Simulation summary

Compound, Space group, System, Theory, Result
(11-20)-oriented wurtzite InN surface, -, thickness t = 5.3 Å, GGA-PBEsol, ionization energy 5.26 eV
hexagonal NbWS4, P-6m2, "phosphorus-on-sulfur substitution (PS) (next to 3 W), 25% P doping", optB88-vdW, density of states within about 0.4 eV of the Fermi level 0.161 states/eV per atom